{"formula": "low-density non-crystalline InGaZnO4 (mass density 4.75 g/cm³)", "case": "O atom (bonded to 1 Ga and 2 Zn; to 1 In, 1 Ga and 2 Zn without the defect; 3.35 Å from the defect) at interstitial H (charge -1; as a hydroxyl; nearest metals Zn at 2.4 Å, In at 2.7 Å, In at 2.8 Å, Zn at 2.9 Å and In at 2.9 Å)", "xc": "HSE06 on r²SCAN geometries", "remark": "such values missed their lab check; a learned potential made the glass; metals trap two of the electrons, and in HSE06 such forms are almost never as stable as charge +1; includes a lasting rearrangement of the glass; the sign means little, as η is near 1", "oxygen-17 quadrupolar coupling C_Q [MHz]": -4.17}